First-principles data

[r2SCAN meta-GGA] La₄Ag₃Ga₂ (space group #164): bandwidth of hyperbolic dispersion = 0.00 eV, mean imaginary dielectric constant ε₂ due to interband transitions at wavelengths of 800 to 2500 nm = 41
[r2SCAN meta-GGA] Y₃AgIn₂ (space group #123): bandwidth of hyperbolic dispersion = 0.00 eV, mean imaginary dielectric constant ε₂ due to interband transitions at wavelengths of 800 to 2500 nm = 27